First-principles data

| Crystal | System | Functional | Remark | Areal density of contacts from the film's Hf to the electrode's W [per nm²] | Shortest length of contacts from the film's Hf to the electrode's W [Å] | Mean length of contacts from the film's Hf to the electrode's W [Å] |
|---|---|---|---|---|---|---|
| WN/o-HfO2/WN stack in short circuit ((111)-oriented Pca2_1 film, N-terminated (0001) electrodes) | 6 cation planes thick, NiAs-type WN strained to fit the film, abrupt single-domain model, polarization counted from cubic fluorite, at the interface that the polarization points toward | r2SCAN+rVV10 | not checked against measurements; the electrode is strained by up to 5.0%; an electrode reconstructed | 22.3 | 3.48 | 3.77 |
| ferroelectric orthorhombic (Pca2_1) HfO2(001) sandwiched between short-circuited Si-terminated WSi2(001) electrodes | 8 cation planes thick, tetragonal WSi2 strained to fit the film, abrupt single-domain model, polarization counted from cubic fluorite, at the interface that the polarization points toward | r2SCAN+rVV10 | not checked against measurements; the film reconstructed here | 7.6 | 3.44 | 3.79 |
| a shorted capacitor of polar (Pca21) Hf0.5Zr0.5O2 (001) on Ti-ended TiN(111) and under W(110) | 8 cation planes thick, ordered alloy, rock-salt TiN and bcc W strained to fit the film, abrupt single-domain model, polarization counted from cubic fluorite, polarized away from the top interface, at the interface that the polarization points away from | r2SCAN+rVV10 | not checked against measurements; the film became distorted at an interface | 15.1 | 2.91 | 3.49 |
| polar Pca2_1 Hf0.5Zr0.5O2(001) slab between the (110) faces of two tungsten electrodes shorted together | 8 cation planes thick, ordered alloy, bcc W strained to fit the film, abrupt single-domain model, polarization counted from cubic fluorite, with Ta in place of all the outermost cations and 1/2 O added for each outermost cation at its top interface, polarized away from the top interface, at the interface that the polarization points toward | r2SCAN+rVV10 | not checked against measurements | 15.1 | 2.86 | 3.31 |